{"compound": "pristine W(110)", "system": "reaction Hf(NMe2)4 → C8H23HfN4* + H* (by C-H scission; Hf(NMe2)4 = tetrakis(dimethylamido)hafnium) at a full inhibitor layer of imidazole (bound by imidazole → C3H3N2* + ½ H2; 6.1 per nm²), less one molecule per cell,, 1.48 nm² periodic slab, gas held at 10 Pa", "method": "transition-state theory on optB88-vdW//r2SCAN+rVV10", "remark": "not checked against measurements; a product has no bond to the surface, and might desorb; assumes that the H is carried off; the inhibitors move aside, over an unknown barrier; with estimated vibrations", "log10 of the net rate per site in s⁻¹ at 150 °C, ignoring competing reactions": -15.7, "log10 of the net rate per site in s⁻¹ at 250 °C, ignoring competing reactions": -14.0, "log10 of the net rate per site in s⁻¹ at 350 °C, ignoring competing reactions": -12.8}